Within r2SCAN+rVV10, I-42d ZnSnAs2(100) on F-43m CuBr(100), fit 2 (remark: not checked against measurements) is found to have a band offset VBM(ZnSnAs2) − VBM(CuBr) of 0.34 eV and a band offset CBM(ZnSnAs2) − CBM(CuBr) of -0.26 eV.
tetragonal Sr3SiO5 (101) deposited on orthorhombic Ag2GeS3 (100) was studied in r2SCAN+rVV10 with HSE06 band edges, where its band offset VBM(Sr3SiO5) − VBM(Ag2GeS3) equals -0.60 eV and its band offset CBM(Sr3SiO5) − CBM(Ag2GeS3) equals 3.40 eV.
monoclinic Ba3As14 (010) deposited on tetragonal AgAlSe2 (110) was studied in r2SCAN+rVV10 with HSE06 band edges, where its band offset VBM(Ba3As14) − VBM(AgAlSe2) equals 0.23 eV and its band offset CBM(Ba3As14) − CBM(AgAlSe2) equals -0.33 eV.
Within r2SCAN+rVV10 with HSE06 band edges, rhombohedral RbHoSe2 (10-14) deposited on cubic GaSb (110) (remark: 4f levels left out) is found to have a band offset VBM(RbHoSe2) − VBM(GaSb) of -1.46 eV and a band offset CBM(RbHoSe2) − CBM(GaSb) of 0.49 eV.